First-principles data

β-Si3N4(0001) with 6.0 F and 6.0 NH per nm², C atom (in C4H12HfO4; bonded to 3 H and O; C-O 1.45 Å) of reacted Hf(OMe)4 (turned into C4H12FHfO4 (with F from the slab, on Si)), θ = 0.67 nm⁻²
functional: r²SCAN ΔSCF on r²SCAN+rVV10 geometries
remark: not checked against measurements; other products may be lower
C 1s binding energy shift relative to C bonded to 3 H and O in gas-phase Hf(OMe)4: -0.04 eV
initial-state part of the C 1s shift (relative to C bonded to 3 H and O in gaseous Hf(OMe)4): 1.24 eV
final-state (screening) part of the C 1s shift (relative to C bonded to 3 H and O in gaseous Hf(OMe)4): -1.28 eV

R-type MoS2 homobilayer switching from AbA BcB to AbA CaC stacking by interlayer sliding, strain: +1% biaxial, stacking order: bottom → top, anions: uppercase
functional: r²SCAN+rVV10
remark: not checked against measurements
cell parameter a (kept at the isolated-layer value, including the applied strain): 3.203 angstrom
change in the electrostatic potential step (top vacuum minus bottom vacuum): 114.7 mV
magnitude of ΔP_2D/2 on switching (out-of-plane dipole per unit area): 0.508 pC/m
interlayer binding energy per unit area: 21.24 meV Å⁻²
activation energy for interlayer sliding: 15.10 meV per unit cell
lateral sliding barrier divided by the in-plane cell area: 1.699 meV Å⁻²

Zn-substituted wurtzite BeO (50% cation-site substitution), cell and ions relaxed to zero stress, one Be24Zn24O48 SQS cell, single ferroelectric domain
functional: r²SCAN+rVV10
remark: not checked against measurements
piezoelectric charge coefficient (d33): 6.0 pm/V
piezoelectric charge coefficient (d31): -2.8 pm/V
piezoelectric charge coefficient (d15): -4.3 pm/V
effective piezoelectric coefficient d33,f of a clamped film along c: 3.83 pm/V

thermal atomic layer deposition of Mo on Mo(110) from Mo(CH2CHCHCH2)3 and (CH3)2NNH2, with Mo(CH2CHCHCH2)3 dosed first, doses: 10 Pa for 2 s then 100 Pa for 10 s, with 5 s purges
functional: a mean-field microkinetic model on rev-vdW-DF2 (worse than guessing on published processes)
remark: this model missed its lab check; the precursor already loosens a ligand as it lands; the model has no sink for the precursor's carbon, so any that stays limits growth; no growth of Mo, with solid C favoured; that may be false, as this functional puts deposition too far uphill
net areal density of Mo atoms added per cycle at 200 °C: 0.00 atoms/nm²
net areal density of Mo atoms added per cycle at 300 °C: 0.00 atoms/nm²
net areal density of Mo atoms added per cycle at 400 °C: 0.00 atoms/nm²

α-quartz SiO2 in P3221, Zr on Si's site next to interstitial F, charge -1
functional: r²SCAN
mean QTAIM charge q(O) of 2 atoms 2.1 Å from the centre of the defect: -1.47 e
Bader charge of one O atom 2.4 Å from the defect center: -1.47 e
Bader charge of one Si atom 2.8 Å from the defect center: 3.21 e
Bader charge on a single O atom at 3.0 Å from the defect centre, the lower of 2 distinct values there: -1.62 e
net Bader charge of one oxygen atom located 3.0 Å from the center of the defect, for the higher-valued of 2 kinds of site there: -1.49 e
Bader charge of one Si atom 3.0 Å from the defect center: 3.22 e

gas-phase reaction Bi(NEtMe)3 + NH3 → Bi(NH2)(NEtMe)2 + HNEtMe
functional: transition-state theory on PBE0-D3(BJ)
remark: not checked against measurements; the barrier from the reactants' complex may be much higher
log10(k_obs/s⁻¹) under pseudo-first-order conditions, 100 Pa co-reactant, 200 °C: -3.3
log10(k_obs/s⁻¹) under pseudo-first-order conditions, 100 Pa co-reactant, 300 °C: -2.3
log10(k_obs/s⁻¹) under pseudo-first-order conditions, 100 Pa co-reactant, 400 °C: -1.6

Ti2AlN in P63/mmc, hexagonal, interstitial Mo
functional: optB86b-vdW on r²SCAN geometries
remark: not checked against measurements; it pushes an atom of Al off its site
Mo defect formation energy (reference: elemental bulk Mo): 3.29 eV

α-Al2O3 in R-3c, Ir on Al's site, neutral, 1e20 defects/cm³
functional: HSE06 (partly with r²SCAN force constants) + T-matrix and Boltzmann transport
remark: the same calculation in r2SCAN missed its lab check
κL (⊥ c, 300 K): 24.5 W/mK
lattice contribution to the thermal conductivity in the c direction at room temperature: 25.3 W/mK

Ru(0001) slab, initially bare, with S surface coverage of 15.9 atoms per square nanometre, surface unit cell of 0.76 nm²
functional: r²SCAN+rVV10
remark: a rebuilt layer, which a real surface needn't reach; from a provisional projection
initial-state average ICOHP of the back bonds to Ru left unbroken, for surface Ru that gains 1 added S neighbours: -1.44 eV
final-state average ICOHP of the unbroken back bonds to Ru of surface Ru atoms having 1 added S neighbors: -1.40 eV

the reactant complex of the gas-phase reaction Ti(N(CH3)2)4 + SiH(NH2)3 → TiH(N(CH3)2)3 + Si(NH2)3(N(CH3)2), singlet; second reactant: a molecular model of a hydride on nitride; surface modeled: silicon nitride
functional: ωB97X-D3(BJ)
r_Ti–N (bond cleaved in the reaction): 2.25 angstrom
Ti–N Mayer BO (bond cleaved in the reaction): 0.34
r_Si–H (bond cleaved in the reaction): 1.72 angstrom
Si–H Mayer BO (bond cleaved in the reaction): 0.47
Ti–H distance (bond formed in the reaction): 1.85 angstrom
MBO of the Ti–H bond that forms in the reaction: 0.40

stack of Ti-terminated rock-salt TiN(111) (bottom) and fcc Rh(111) (top), lower crystal first, 7:9 ratio of surface cells, max. strain 0.9%, 19° between close-packed directions of adjacent crystals
functional: GGA-PBEsol
remark: the same calculation in r2SCAN missed its lab check; an idealized interface
Rh-on-TiN work of adhesion: 5.68 J/m^2

free pair of neutral nickel and indium atoms, lowest state identified, atoms colliding head-on, vs. initial relative kinetic energy
functional: scalar-relativistic ωB97M-V
remark: not checked against measurements
apsis of the collision at 1000 eV: 0.616 angstrom
apsis of the collision at 3000 eV: 0.4452 angstrom

LuTl3 in Pm-3m
functional: r²SCAN + Boltzmann transport with electron-phonon scattering
remark: this method missed its lab check
phonon-limited electrical resistivity at 295 K: 17.3 uOhm cm
electron mean free path at 295 K, ρλ/ρph: 6.17 nm

zinc-blende boron monophosphide, interstitial Na
functional: r²SCAN with HSE06 band edges
remark: a lower state may be missing
highest stable charge q: 1 e
lowest stable charge state q: 0.00 e

MgNiGe in Pnma
functional: RPBE + Boltzmann transport
remark: the same calculation in r2SCAN missed its lab check
electron-phonon resistivity at 373 K along [100]: 42.6 uOhm cm
ρph along the b axis at 373 K: 18.1 uOhm cm
c-axis phonon-limited resistivity at 373 K: 24.8 uOhm cm
directionally averaged electron-phonon resistivity at 373 K: 25.2 uOhm cm

bare buckled-dimer Si(100)-p(2×2) + F (6.8 nm⁻²), recoil ejection of F from the surface, T = 0 K, cell area A = 1.18 nm², E_recoil = 6.918 eV, outward and ⊥ surface, outermost F bound to 1 surface Si, single trajectory
functional: r²SCAN molecular dynamics
potential energy change at 6.73 fs: 1.66 eV
potential energy change at 14.88 fs: 3.40 eV
potential energy change at 25.39 fs: 4.63 eV
potential energy change at 36.53 fs: 5.37 eV
potential energy change at 53.01 fs: 5.86 eV